Computed values

Within MACE-MPA-0+D3(BJ) (machine-learned potential), HfZrS6 (space group Pm) is found to have an energy of mixing from HfS3 and ZrS3 in the P21/m structure of 0.708 meV/atom.